[r²SCAN] CuY3O6 [P-1], (110) face, 11.5 Å thick film: surface energy per unit area = 1.2 J m⁻²
[HSE] BaRh2GaAs [I4mm], (100) surface, 8.4 Å film (remark: doubtful: it includes the strain energy of another functional's geometry): surface energy per unit area = 1.1 J m⁻²
[HSE] Rb2AuCl [R-3m], S substituting for Cl, 1 in 7: substitutional energy = 3.2 eV
[r²SCAN] La2Pt3PdSn2 [P3m1], (11-20) surface, 6.9 Å film: surface energy per unit area = 1.1 J m⁻²
[HSE] SnCd6O8 [Fm-3m], neutral Sn self-interstitial, 30-atom simulation cell, with respect to the elemental phases (remark: doubtful: it includes the strain energy of another functional's geometry): E_form = 2.6 eV
[BLYP] dinickel germanide [P6_3/mmc], Au-for-Ni substitution (14-fold site), on 1 of 24 sublattice sites: electronic density of states near the Fermi level (within about 0.4 eV) = 0.554 states/eV per atom
[mBEEF] Hg2TeBr3 [P2_1/c], In-for-Hg substitution (4-fold site), In doping level: 6.25%: net magnetic moment of the simulation cell (spin only) = 1 μB, largest local spin magnetic moment μ_spin = 0.329 μB
[HSE] CuRbFCl2 [I4/mcm], (100) face, 10.9 Å thick film: computed VBM–CBM gap = 0.0 eV
[r²SCAN] Ba2Ag2Cu2SeS3 [Cm] (remark: doubtful: the cell and its end members may not have kept one structure): enthalpy of mixing ΔH_mix from the Cmme end members BaAgCuSe2 and BaAgCuS2 = 0.941 meV per atom
[WC] ordered Mg1.5Zn0.5In [P4/mmm], (110) face, 6.7 Å thick film: vacuum work function = 3.6 eV
[r²SCAN] TlYSeTe [P-6m2]: computed VBM–CBM gap = 1.3 eV
[SevenNet-0 (machine-learned potential)] MgCu2Zn4 [R-3m] (remark: without LO-TO splitting): highest phonon wavenumber at q = 0 (without LO–TO splitting) = 269 1/cm
[GGA-PBEsol] Ni2Co5Ge4 [P3m1], neutral Co-on-Ni antisite defect (14-fold site), 33 atoms/cell: electronic density of states near the Fermi level (within about 0.4 eV) = 0.968 states/eV per atom, spin polarisation near the Fermi level = -28.11 %, net magnetic moment of the simulation cell (spin only) = 8.014 μB, largest local spin magnetic moment μ_spin = 1.104 μB
[mBEEF] Pd4P [I4_1/a], (001) face, 11.1 Å thick film: vacuum work function = 4.5 eV
[GGA-PBEsol] PdZrSb2 [P4/nmm], (100) surface, 8.5 Å film: electronic density of states near the Fermi level (within about 0.2 eV) = 0.690 states/eV per atom
[GGA-PBEsol] NiCoLaAs2, (100)-oriented slab, ~8 Å thick, outermost La replaced by Nd: mean nearest-neighbour distance = 2.408 angstrom, thickness d from the bottommost to the topmost atom = 6.627 angstrom, distance from a substituent to the closest unsubstituted atom of the slab = 2.995 angstrom
[MS-B86bl] Fe2SrPAs [I4mm], neutral vacant Fe site, 25 atoms/cell: electronic density of states near the Fermi level (within about 0.4 eV) = 0.664 states/eV per atom
[HSE12s] BiLaO2Se [P2_1/m], (010) face, 8.1 Å thick film: VBM depth below vacuum = 4.8 eV
[r²SCAN] Ir5TiSc4 [P4/mmm]: formation enthalpy = -1.1 eV/atom
[r²SCAN] Zn4STe3 [Cm]: a-axis length = 13.90 angstrom, b = 4.206 angstrom, unit cell dimension c = 7.267 angstrom, angle between the a and c axes of the conventional cell = 100.2 deg
[HSE] Zn3Mg2S4Se [Imm2]: V/N = 22 Å^3/atom
[HSE] PtIr2, (010)-oriented slab, ~12 Å thick, outermost Ir replaced by Co (remark: doubtful): vacuum work function = 4.7 eV
[HSE] CaInO2Cl [C2/m], (100) surface, 5.4 Å film: mean nearest-neighbour distance = 2.229 angstrom, separation of the film's two opposite outermost atomic planes = 3.913 angstrom, minimum distance between any two atoms = 2.073 angstrom
[HSE] Al4Cu3PdLa2 [C222], Li-for-Cu substitution (4-fold site), on 1 of 9 sublattice sites (remark: doubtful: it includes the strain energy of another functional's geometry): substitutional energy = 0.4 eV